{"compound": "Hf3Nb3TiC7", "space_group": "Cm", "system": "neutral Hf vacancy (V_Hf) (site 1 of 3), relative to the pure elements, supercell of 42 atoms", "method": "r2SCAN", "defect formation energy [eV]": 7.88}
{"compound": "ordered HfVSi0.75Ge0.25", "space_group": "Amm2", "method": "r2SCAN", "density [g/cm³]": 9.303, "mean distance to the nearest neighbour [Å]": 2.609, "lattice constant a [Å]": 5.192, "lattice constant b [Å]": 5.193, "lattice constant c [Å]": 14.23, "mean distance from Ge to its 9 nearest neighbours [Å]": 2.667}
{"compound": "Pb3S2Se", "space_group": "Immm", "system": "(100) surface, 4.2 Å slab", "method": "r2SCAN", "ionization potential [eV]": 4.97}
{"compound": "cotunnite HfO2", "space_group": "Pnma", "method": "PBEsol", "energy of formation [eV per atom]": -3.60, "measured": "HfO2 (monoclinic, P21/c): formation enthalpy = -1144.7 kJ/mol, or -3.9547 eV/atom (298 K)"}
{"compound": "W5MoIr5Cu", "space_group": "Pm", "system": "neutral antisite Ir on the W sublattice (Ir_W) (site 3 of 5), 24-atom host supercell", "method": "HSEsol", "density of states within about 0.4 eV of the Fermi level [states/eV per atom]": 0.463}
{"compound": "RbLiBr2", "space_group": "Immm", "method": "HSE12s", "calculated band gap [eV]": 5.48}
{"compound": "Ca2Pd2In", "space_group": "C2/c", "method": "PBEsol", "energy of formation [eV per atom]": -0.71}
{"compound": "Mg2Ga", "space_group": "P63/mmc", "system": "(0001) surface, 14.4 Å slab", "method": "optB86b-vdW", "surface energy [J/m²]": 0.68}
{"compound": "NaGdSe2", "space_group": "R-3m", "system": "Se-site S (S_Se), S doping level: 25%", "method": "PBEsol", "net spin moment of the cell [μB]": 14, "largest spin moment on one atom [μB]": 6.936}
{"compound": "tetragonal CsAgCl2", "system": "neutral Cu interstitial defect (Cu_i), 32-atom host supercell", "method": "HSE06", "remark": "doubtful", "net spin moment of the cell [μB]": 1}
{"compound": "Nb3V2W3", "space_group": "Cmmm", "method": "r2SCAN", "calculated band gap [eV]": 0.00}
{"compound": "BaMgSiS4", "space_group": "P21/m", "system": "Mg-site Sb (Sb_Mg), 1 out of 4", "method": "HSE06", "remark": "doubtful", "largest spin moment on one atom [μB]": 0.361}
{"compound": "Y3Sc2InN6", "space_group": "Cmmm", "method": "GAM", "hole mass (harmonic mean over directions) [m_e]": 0.338}
{"compound": "Hf5Ru4Co", "space_group": "P4/mmm", "system": "(110) surface, 6.8 Å film", "method": "r2SCAN", "mean distance to the nearest neighbour [Å]": 2.709, "distance between the film's outermost nuclei [Å]": 4.566, "shortest distance between two atoms [Å]": 2.553}
{"compound": "BaCdBiF", "space_group": "P4/nmm", "system": "(100) surface, 6.9 Å slab", "method": "HISS+SOC", "calculated band gap [eV]": 0.58}
{"compound": "Cs3MnH5", "space_group": "I4/mcm", "system": "neutral Mn vacancy (V_Mn), 36-atom host supercell", "method": "PBEsol", "net spin moment of the cell [μB]": 13.02, "largest spin moment on one atom [μB]": 3.410}
{"compound": "AgGaTe2", "space_group": "P21/c", "method": "LDA", "calculated band gap [eV]": 0.30, "measured": "AgGaTe2 (chalcopyrite, I-42d): band gap = 1.31 eV (300 K, direct)"}
{"compound": "Te2AsPS", "space_group": "C2/m", "method": "PET-OMAD-S+D3(BJ) (machine-learned potential)", "energy of formation [eV per atom]": -0.03}
{"compound": "BaSbAs2", "space_group": "C2/m", "system": "Bi substituting for Sb, 1 in 8", "method": "PET-MAD-S 1.6 (machine-learned potential)", "substitution energy [eV]": 0.17}
{"compound": "NbWMo", "space_group": "I4mm", "system": "(100) surface, 11.1 Å slab", "method": "N12", "density of states within about 0.2 eV of the Fermi level [states/eV per atom]": 0.910}
{"compound": "Nb2AuC", "space_group": "R-3m", "system": "neutral Nb self-interstitial (Nb_i), relative to the pure elements, supercell of 28 atoms", "method": "r2SCAN+SOC", "remark": "doubtful: it includes the strain energy of another functional's geometry", "defect formation energy [eV]": 1.97}
{"compound": "LaRh2", "space_group": "P63/mmc", "method": "HSE06", "calculated band gap [eV]": 0.00, "measured": "LaRh2 (Fd-3m): band gap = 0 eV (a metal, no gap)"}
{"compound": "CuZrF6", "space_group": "C2/m", "system": "(001) surface, 8.3 Å slab", "method": "r2SCAN", "electron affinity [eV]": 7.18}
{"compound": "Pd5BiSe2", "space_group": "I4/mmm", "system": "two-dimensional crystal, 1L", "method": "PBEsol+DMFT", "calculated band gap [eV]": 0.00}